Computed values

[r²SCAN] Y3FeAl3Si2 in P-62m, hexagonal: magnetic moment per atom = 0.00 μ_B/atom